Computed values

When a neutral gold antisite on the ruthenium site (Au_{Ru}) in RuAuZn2 (P4/mmm, no. 123) (32-atom supercell) is calculated with HSE, the density of states N(E) averaged over approximately E_F ± 0.4 eV is 0.221 states/eV per atom.

When Sc6AsP2Sb2Bi (C2/m, no. 12) is calculated with rMS-RPBEl, the density of states N(E) averaged over approximately E_F ± 0.4 eV is 0.237 states/eV per atom.